compound	symmetry	method	enthalpy of formation [eV/atom]
Ge2LaPdSn	I4mm	r²SCAN+rVV10	-0.68